DFT results

- Tb$_4$ZnSi$_3$ (#44), no spin: r²SCAN (remark: 4f levels left out) computed band gap 0.00 eV
- SrO$_3$ (#41): HSE computed band gap 4.54 eV
- Cu$_2$CdSnTe$_2$S$_2$ (#5): HSE computed band gap 0.87 eV
- HoBiSe$_3$ (#62): HSE (remark: 4f levels left out) computed band gap 1.90 eV
- PtCu$_{24}$Al$_7$ (#44): r²SCAN computed band gap 0.00 eV
- beta-Li$_2$BeSiO$_4$: HSE computed band gap 8.11 eV
- Ba$_{16}$FeGe$_{15}$Si$_{16}$ (#146): HSE computed band gap 0.47 eV
- h-BN (P63/mmc): r2SCAN+rVV10 computed band gap 4.77 eV [experiment: band gap = 6.4 eV (hexagonal, approximate)]